DFT results

| Formula | Symmetry | Functional | Bulk modulus [GPa] |
|---|---|---|---|
| YHF | F-43m | PBE | 89 |